Calculated properties

[PBEsol] Ge3Si3N8 [R3], neutral N vacancy (next to 3 Si), 28-atom cell: net μ_spin per cell = 1 μ_B, largest local spin magnetic moment μ_spin = 0.097 μ_B
[LDA] GaSn [I-4m2], (100) surface, 11.1 Å film (remark: doubtful: it includes the strain energy of another functional's geometry): specific surface energy = 0.47 J m-2
[r²SCAN] NbTiSr2O6 [P4/mmm, #123]: density of states within about 0.4 eV of the Fermi energy = 0.218 states/eV per atom
[HSE06@PBE] AlIn2As3 [Imm2, #44], (0 1 0) face, 18.9 Å slab: calculated E_gap = 1.41 eV
[LDA] SnGeSb2Te5 [Cm, #8], (0 1 0) face, 12.4 Å slab: EA = 4.12 eV
[LDA] GaAlCu2Se4 [I-4, #82], neutral Ga on the Al site (GaAl), 40-atom supercell, elemental reference states (remark: doubtful: it includes the strain energy of another functional's geometry): energy of formation = 0.62 eV
[r²SCAN] Ge2Bi2Se5 [P-3m1, #164], free-standing 2D crystal, layer count 2: ionisation energy = 5.47 eV
[HSE06+D3(BJ)] In3P2Sb [I-4m2, #119], (1 0 0) face, 8.6 Å slab: EA = 3.67 eV
[PBEsol] NbZr2N3 [P-3m1, #164], (10-10) face, 8.3 Å slab: calculated E_gap = 0.00 eV
[PBE] RuNiAl2 [P4/mmm], (110) surface, 4.2 Å film (remark: doubtful: it includes the strain energy of another functional's geometry): specific surface energy = 2.06 J m-2
[PBEsol] WTa [Cmmm, #65], (1 0 0) face, 8.0 Å slab: density of states within about 0.2 eV of the Fermi energy = 0.989 states/eV per atom
[PBE] GaIn3PAs3 [R3m, #160], neutral In on the P site (InP), 32-atom simulation cell (remark: doubtful: the moment doesn't fit the electron count, so bands are partly filled on this k-mesh): net μ_spin per cell = 1.56 μ_B, largest local spin magnetic moment μ_spin = 0.210 μ_B